crystal	system	method	remark	result
gas-phase ligand-exchange reaction MoBr$_{4}$ + SiCl$_{4}$ → MoBr$_{3}$Cl + SiBrCl$_{3}$	-	ωB97M-V//ωB97X-D3(BJ)	not checked against measurements; a lower saddle may exist	enthalpic barrier at 298 K from infinitely separated reactants along the triplet reaction path 109.3 kJ/mol
gas-phase oxidative addition of HF to W(CO)$_{5}$ to form WHF(CO)$_{5}$	-	PBE0-D3(BJ)//ωB97X-D3(BJ)	the same calculation in ωB97M-V missed its lab check on activation energies	H(TS) − H(separated reactants) at 298 K on the singlet (S = 0) surface 60.4 kJ/mol
gas-phase reaction SiBr$_{3}$OH + H$_{2}$O → SiBr$_{2}$(OH)$_{2}$ + HBr	-	CCSD(T)//ωB97X-D3(BJ)	the same calculation in ωB97M-V missed its lab check on activation energies; part of the path wasn't followed, so the barrier may be higher; its basis overbinds saddles with such heavy atoms, so the barrier is probably too low	H(TS) − H(separated reactants) at 298 K on the singlet (S = 0) surface 60.2 kJ/mol
the gas-phase ligand exchange MoO2F2 + BCl3 → MoO2ClF + BCl2F	-	r²SCAN-D4//ωB97X-D3(BJ)	not checked against measurements	H(TS) − H(separated reactants) at 298 K on the singlet (S = 0) surface 11.1 kJ/mol
gas-phase ligand-exchange reaction Ti(CH$_{3}$)Cl$_{3}$ + SiH$_{2}$I$_{2}$ → TiCl$_{3}$I + SiH$_{2}$ICH$_{3}$	-	PW6B95-D3(BJ)//ωB97X-D3(BJ)	not checked against measurements	H(TS) − H(separated reactants) at 298 K on the singlet (S = 0) surface 82.5 kJ/mol
the gas-phase ligand exchange MoH2(EtCp)2 + AlH3 → MoH3(EtCp) + AlH2(EtCp)	-	r²SCAN-D4//ωB97X-D3(BJ)	not checked against measurements; the saddle lies below the separated products	enthalpic barrier at 298 K from infinitely separated reactants along the triplet reaction path 72.9 kJ/mol
gas-phase protonolysis Ir(acac)(CO)$_{2}$ + HBr → IrBr(CO)$_{2}$ + Hacac	Hacac: acetylacetone (enol), acac: acetylacetonate	PW6B95-D3(BJ)//ωB97X-D3(BJ)	the same calculation in ωB97M-V missed its lab check on activation energies; the saddle lies below the separated products	H(TS) − H(separated reactants) at 298 K on the singlet (S = 0) surface 61.3 kJ/mol
gas-phase protolysis SiH(CH3)3 + CH3C(O)OH → Si(CH3)3(OC(CH3)(O)) + H2	-	CCSD(T)//ωB97X-D3(BJ)	the same calculation in ωB97M-V missed its lab check on activation energies	H(TS) − H(separated reactants) at 298 K on the singlet (S = 0) surface 115.2 kJ/mol
gas-phase reaction RhF$_{5}$I + HI → RhF$_{4}$I$_{2}$ + HF	-	r²SCAN-D4//ωB97X-D3(BJ)	the same calculation in ωB97M-V missed its lab check on activation energies; spin-contaminated; a ground state's spin is unsure; a far lower saddle may exist	activation enthalpy ΔH‡ at 298 K (quartet pathway, relative to isolated reactants) -54.4 kJ/mol
the gas-phase protolysis AlH(CH3)Cl + HCl → AlHCl2 + CH4	-	PBE0-D3(BJ)//ωB97X-D3(BJ)	the same calculation in ωB97M-V missed its lab check on activation energies	H(TS) − H(separated reactants) at 298 K on the singlet (S = 0) surface -6.6 kJ/mol
gas-phase oxidative addition WCp2 + GeH4 → WH(GeH3)Cp2	-	r²SCAN-D4//ωB97X-D3(BJ)	the same calculation in ωB97M-V missed its lab check on activation energies; spin-contaminated; strong spin-orbit coupling is left out	H(TS) − H(separated reactants) at 298 K on the singlet (S = 0) surface 22.4 kJ/mol
gas-phase reaction WF$_{5}$I + HI → WF$_{4}$I$_{2}$ + HF	-	r²SCAN-D4//ωB97X-D3(BJ)	the same calculation in ωB97M-V missed its lab check on activation energies; part of the path wasn't followed, so the barrier may be higher	H(TS) − H(separated reactants) at 298 K on the singlet (S = 0) surface 93.3 kJ/mol